AlSb (aluminum antimonide) (space group F-43m), O_Sb at the Sb core of the 30° Shockley partial dislocation, Burgers vector 1/6⟨112⟩, line along ⟨110⟩, glide plane (111), core structure: glide set, with its core atoms paired along the line, one defect per 17.5 Å of line by r2SCAN meta-GGA → nearest-neighbor distance of O at the dislocation core, charge state -1 1.88 Å, q_Löwdin(O) at the dislocation core, defect charge q = -1 -0.81 e, distance from the dislocation core center to the most stable site, q = -1 1.3 Å, excess Voronoi volume, in the undecorated dislocation core, of the lowest-energy site for defect charge -1 7.6 %